Computed values

AlTi$_{3}$N$_{2}$ MAX phase, Bi$_{\mathrm{Ti}}$ (6-fold site), on 1 of 24 sublattice sites by HSE06 hybrid DFT → density of states N(E) averaged over approximately E$_{F}$ ± 0.4 eV 0.372 states/eV per atom
Ag3Cu2 (P4/mmm), Pd substituting for Ag (next to 12 Ag), 1 in 24 by r2SCAN meta-GGA → unit cell dimension a 2.861 Å, lattice parameter c 18.19 Å, average nearest-neighbor distance at the 12-coordinate dopant site 2.875 Å, ΔV$_{atom}$/V$_{atom}$ -0.433 %
RuSn2 (I4/mcm), (100) surface, 15.9 Å film by HSE06 hybrid DFT → computed energy gap 0.00 eV
TiPdNiAu, (100) film, about 8 Å thick, with Cu for the outermost Au by r2SCAN meta-GGA (remark: doubtful: the cells may be in different spin or electronic states, so their differences needn't come from the stated change) → density of states N(E) averaged over approximately E$_{F}$ ± 0.2 eV 0.605 states/eV per atom
Sn$_{2}$Ni$_{3}$Sb(100) slab (Cmcm), 11.8 Å thick layer by r2SCAN meta-GGA → surface energy σ 1.34 J m-2
AlAgZr(10$\bar{1}$0) slab (P$\bar{6}$2m), 17.6 Å thick layer by HSE06 hybrid DFT → computed energy gap 0.00 eV
In$_{3}$Rh$_{2}$(0001) slab (P$\bar{3}$m1), 5.5 Å thick layer by r2SCAN meta-GGA → average distance from each atom to its closest neighbor 2.741 Å, slab thickness between the outermost nuclei 3.799 Å, minimum interatomic distance 2.730 Å
GaPdMg(10$\bar{1}$0) slab (P$\bar{6}$2m), 21.3 Å thick layer by SOGGA → WF 4.26 eV
In$_{2}$Hf$_{6}$N (P$\bar{3}$m1) by HISS → computed energy gap 0.00 eV
MgS$_{2}$(001) slab (Pa$\bar{3}$), 12.1 Å thick layer by PET-MAD-S 1.6 (machine-learned potential) → surface energy σ 0.46 J m-2
NiPt$_{4}$V$_{5}$(101) slab (P4/mmm), 5.3 Å thick layer by r2SCAN meta-GGA → average distance from each atom to its closest neighbor 2.426 Å, slab thickness between the outermost nuclei 4.323 Å, minimum interatomic distance 2.280 Å
Zn$_{6}$Zr$_{2}$Sc, (10$\bar{1}$0) thin film, ~13 Å thick ({11-20} of the parent hexagonal lattice), outermost Zn replaced by In by HISS → computed energy gap 0.00 eV